Simulation summary

## reaction Al(C2H5)2(Cp)* → Al(C2H5)(Cp)* + C2H5* on Al-terminated Ni2Al3(10-11)
optB88-vdW//rev-vdW-DF2 results
remark: the same calculation in rev-vdW-DF2 missed its lab check; no saddle was found on the path
top of the proposed energy profile, with the gas-phase reactant as the zero of energy: -1.85 eV

## reaction Rh(Me-amd)(CO)2* → Rh(CO)2* + Me-amd* on Rh(111) precovered with 5.1 C2H5 per nm², 1.57 nm² cell, Me-amd: N,N'-dimethylacetamidinate
r2SCAN+rVV10//rev-vdW-DF2 results
remark: the same calculation in rev-vdW-DF2 missed its lab check on clean surfaces' barriers; any barrier to entering the layer is left out; no saddle, and the path may rise further; the slab's lower magnetic state isn't used
top of the proposed energy profile, with the gas-phase reactant as the zero of energy: -0.90 eV